PBEsol on HSE06 geometries predicts that Ru$_{Al}$ in AlN (Q = +2, S = 1/2, point group ~Cs) has a summed spin population Σρ(Al) of 0.08 electrons, a summed spin population Σρ(N) of 0.34 electrons and a summed spin population Σρ(Ru) of 0.58 electrons.
r²SCAN on HSE06 geometries gives Ga on Al's site next to Mg on Al's site in alpha-Al2O3 in R-3c (charge +2, spin 3/2, about C1 symmetry) a summed spin population Σρ(Al) of -0.06 electrons, a summed spin population Σρ(Ga) of 0.00 electrons, a summed spin population Σρ(Mg) of 0.00 electrons and a summed spin population Σρ(O) of 3.06 electrons.